We ran r2SCAN meta-GGA on BaMgIn (P4/nmm) and found that its elastic constant (C11) is 55.7 GPa, its elastic constant (C12) is 11.3 GPa, its elastic constant (C13) is 17.9 GPa, its elastic constant (C33) is 38.4 GPa, its elastic constant (C44) is 14.4 GPa and its elastic constant (C66) is 20.8 GPa.
When MgAu5 (C2/m) is calculated with r2SCAN meta-GGA, the elastic constant (C46) is -8.6 GPa.
We ran r2SCAN meta-GGA on CrPd<sub>6</sub>Sn (P4/mmm, #123) and found that its elastic constant (C11) is 202 GPa, its elastic constant (C12) is 147 GPa, its elastic constant (C13) is 148 GPa, its elastic constant (C33) is 201 GPa, its elastic constant (C44) is 79.7 GPa and its elastic constant (C66) is 75.8 GPa.
We ran r2SCAN+rVV10 on C<sub>12</sub>H<sub>10</sub>Cl<sub>2</sub>N<sub>2</sub>O<sub>6</sub> (P-1, #2) and found that its elastic constant (C11) is 64.1 GPa, its elastic constant (C12) is 22.5 GPa, its elastic constant (C13) is 24.5 GPa, its elastic constant (C22) is 37.7 GPa, its elastic constant (C23) is 13.0 GPa and its elastic constant (C33) is 27.2 GPa.
When MgPd<sub>3</sub>Al<sub>2</sub> (P4/mmm, #123) is calculated with r2SCAN meta-GGA, the elastic constant (C11) is 181 GPa, the elastic constant (C12) is 122 GPa, the elastic constant (C13) is 108 GPa, the elastic constant (C33) is 167 GPa, the elastic constant (C44) is 78.0 GPa and the elastic constant (C66) is 74.6 GPa.
When Zr<sub>2</sub>CoPdZn (P2<sub>1</sub>/m, #11) is calculated with r2SCAN meta-GGA, the elastic constant (C11) is 146 GPa, the elastic constant (C12) is 123 GPa, the elastic constant (C13) is 98.6 GPa, the elastic constant (C22) is 164 GPa, the elastic constant (C23) is 106 GPa and the elastic constant (C33) is 193 GPa.
We ran r2SCAN meta-GGA on La<sub>4</sub>Ag (I4/mmm, #139) and found that its elastic constant (C11) is 59.3 GPa, its elastic constant (C12) is 14.0 GPa, its elastic constant (C13) is 25.0 GPa, its elastic constant (C33) is 54.4 GPa, its elastic constant (C44) is 26.9 GPa and its elastic constant (C66) is 15.2 GPa.
When Sr<sub>6</sub>HoSc(BO<sub>3</sub>)<sub>6</sub> (R-3, #148) is calculated with r2SCAN meta-GGA, the elastic constant (C11) is 130 GPa, the elastic constant (C12) is 45.3 GPa, the elastic constant (C13) is 49.2 GPa, the elastic constant (C33) is 180 GPa, the elastic constant (C44) is 48.4 GPa and the elastic constant (C14) is -3.0 GPa.
When ScCrPt<sub>4</sub>Ga<sub>2</sub> (P4/mmm, #123) is calculated with r2SCAN meta-GGA, the elastic constant (C11) is 233 GPa, the elastic constant (C12) is 177 GPa, the elastic constant (C13) is 145 GPa, the elastic constant (C33) is 278 GPa, the elastic constant (C44) is 77.9 GPa and the elastic constant (C66) is 111 GPa.
We ran r2SCAN+rVV10 on CsPH<sub>2</sub> (Imm2, #44) (remark: elastically unstable) and found that its elastic constant (C44) is -1.1 GPa, its elastic constant (C55) is 0.8 GPa and its elastic constant (C66) is 12.7 GPa.
When Ti<sub>3</sub>Ni<sub>2</sub>Pd<sub>2</sub>As<sub>4</sub> (Pm, #6) is calculated with r2SCAN meta-GGA, the elastic constant (C11) is 193 GPa, the elastic constant (C12) is 105 GPa, the elastic constant (C13) is 97.7 GPa, the elastic constant (C22) is 217 GPa, the elastic constant (C23) is 120 GPa and the elastic constant (C33) is 258 GPa.
We ran r2SCAN+rVV10 on C<sub>8</sub>H<sub>24</sub>F<sub>6</sub>N<sub>7</sub>NiP (P-1, #2) and found that its elastic constant (C45) is -1.3 GPa, its elastic constant (C46) is -1.8 GPa and its elastic constant (C56) is 0.0 GPa.